First-principles data

Within r2SCAN, Ti4Gd2O11 (100) (C2/c) (terminated by O over Gd, from the bulk band edges) is found to have a conduction band minimum below the vacuum level of 3.40 eV.

Within r2SCAN, V3TiO8 (Cm) is found to have a ΔHf of -2.79 eV/atom.